Computed values

1. (101) face of α-cristobalite (SiO2) bearing 4.9 single silanols (≡Si–OH) per square nanometre, reaction O-Ta(NMe2)4* + N2H4 → O-Ta(NMe2)3(NHNH2)* + HNMe2 (co-reactant's ligand exchange; following O-H* + Ta(NMe2)5 → O-Ta(NMe2)4* + HNMe2; the grafted Ta is bonded to one O of the surface), 1.63 nm² supercell: rev-vdW-DF2//r2SCAN+rVV10 (remark: r2SCAN+rVV10 missed its lab check on barriers; a barrierless path may exist; a higher saddle may lie on the way; the saddle covers only a later part of the step; the saddle covers only part of the step) reverse barrier from the adsorbed products 0.06 eV
2. N3≡Ga• dangling bond near the SiO2/Al0.25Ga0.75N polar-face interfaces, 0.6 Å into the Al0.25Ga0.75N from interface 1, the metal face, (0001), of Al0.25Ga0.75N against SiO2, total charge 0, reaction: among the atoms of Ga-H + H′2, a step that breaks Ga-H and H-H and forms Ga-O and H-H: HSE06 hybrid DFT (remark: one path at one site in one model; a more direct path may be much lower; the H2 is bound to the site; the products have a lower arrangement; not checked against measurements) energy of the transition state relative to the final state 0.13 eV
3. AlN(0001) with ¾ ML of F (1 ML = one per top Al), etch step *AlF + HF(g) → *AlF-F + H (on 1 N) (HF splitting its H-F bond), at a site with one Al that starts bonded to F at 1.67, N at 1.91, N at 1.93 and N at 1.93 Å, 1.00 nm² cell: rev-vdW-DF2//r2SCAN+rVV10 (remark: not checked against measurements; a higher saddle may lie on the way; the polar slab has an unscreened field; the saddle covers only a later part of the step; the saddle covers only part of the step) backward activation energy E_a,b 0.67 eV
4. SiO2 on Si0.5Ge0.5(001) with the in-plane lattice parameter of the Si0.5Ge0.5 fixed to that of Si, Si dangling bond (backed by two Si and one Ge, a centre of the Pb family) near the interface, 0.9 Å into the Si0.5Ge0.5 from interface 1, total charge 0, reaction: Si-H + H2O → Si-OH + H2: r2SCAN+rVV10 (remark: one path at one site in one model; not checked against measurements) energy of the transition state relative to the final state 1.83 eV